Simulation summary

According to WC, W2CoPt (Pmm2) has a density of states within about 0.2 eV of the Fermi level of 0.579 states/eV per atom and a mean Fermi velocity of 4.392 10⁵ m/s.
At the GGA-PBEsol level, a sheet of In2SSeTe shows a density of states within about 0.2 eV of the Fermi level of 0.236 states/eV per atom.
According to PET-OMat-S (machine-learned potential), hexagonal BeSiN2 (beryllium silicon nitride) (No. 187) has a formation energy of -0.17 eV/atom.
At the GGA-PBEsol level, tetragonal TiTaW2Mo4 (No. 123) (biaxially strained by +2.25% in the (001) plane) shows a density of states within about 0.2 eV of the Fermi level of 0.601 states/eV per atom, an energy relative to the unstrained cell of 23.25 meV/atom and a mean in-plane stress, positive in tension of 10.57 GPa.
At the optB88-vdW level, monoclinic Mo2V2S7Se (No. 6) shows a calculated band gap of 0.00 eV.
According to MACE-MPA-0 (machine-learned potential), hexagonal TiSiO4 (titanium orthosilicate) (No. 186) has a lowest optical phonon at the zone centre (negative if imaginary) of -65.37 cm⁻¹.
At the RPBE level, MgGeN2 (P3m1) shows a shear modulus (Hill average) of 61.64 GPa, a Young's modulus (Hill average) of 156.0 GPa, an elastic constant C11 of 199.0 GPa, an elastic constant C12 of 79.54 GPa, an elastic constant C13 of 49.34 GPa and an elastic constant C33 of 243.5 GPa.
According to GGA-PBEsol, tetragonal Y2O2Te (yttrium oxytelluride) (No. 139) (biaxially strained by -1% in the (001) plane) has a static dielectric constant of 20.9.
According to GGA-PBEsol, trigonal Li2SrSiO4 (lithium strontium orthosilicate) (No. 152) ([11-20], [1-100] shear strain component = +3.38%) has an energy relative to the unstrained cell of 2.240 meV/atom and a shear stress of 1.872 GPa.
At the AM05 level, cubic NbMn2Al (No. 225) (at the lattice parameters of NbRu2Al) shows a magnetic moment of 0.50 μB/atom.
According to MACE-MPA-0 (machine-learned potential), tetragonal PdCuAl4 (No. 123) has a volume of 17.1 Å³/atom.
At the GLLB-SC level, MgZnSnO4 (Imma) (at 6 GPa) shows an electron effective mass of 0.36 m_e.
At the HSE06@PBE level, trigonal GaB2N2P (No. 156) shows a calculated band gap of 1.76 eV.
At the GGA-PBEsol level, MnP-type nickel germanide (biaxially strained by -1.2% in the (001) plane) shows a density of states within about 0.2 eV of the Fermi level of 0.322 states/eV per atom, an energy relative to the unstrained cell of 2.528 meV/atom and a mean in-plane stress, positive in tension of -2.598 GPa.
According to vdW-DF-C09, orthorhombic Ti2HfCN2 (No. 71) (pressure: 16 GPa) has a density of states within about 0.2 eV of the Fermi level of 0.311 states/eV per atom.
At the GGA-PBE level, rhombohedral ScBi2FeO6 (No. 146) (biaxially strained by +3% in the (0001) plane) shows a largest spin moment on one atom of 3.918 μB, a hole mass (harmonic mean over directions) of 3.426 m_e, an energy relative to the unstrained cell of 19.59 meV/atom and a mean in-plane stress, positive in tension of 7.345 GPa.